| crystal | system | theory | remark | adsorption energy of the reacted state relative to the gas-phase molecule (negative if exothermic) [eV] |
|---|---|---|---|---|
| Sn(NMe2)4 adsorbed on Si(100)-(2×1), with one OH and one H on each dimer, and every OH on the same side of the row | coverage 0.85 per nm², reacted: split into SnC6H19N3 (with H from the surface, on Si) and C2H6N (on Si), 1 Sn-N bond opened | RPBE-D3//r²SCAN+rVV10 | not checked against measurements; other products may be lower | -1.26 |
| atomic Cl adsorbed on α-cristobalite SiO2(101) with 2.4 OSiMe3 and 2.4 OH per nm² | coverage 0.61 per nm², reacted: on 1 Si, CH3 came loose from the slab, and in the surface 1 Si-C bond opened | RPBE-D3//r²SCAN+rVV10 | not checked against measurements; one of several forms of this termination; other products may be lower | -1.28 |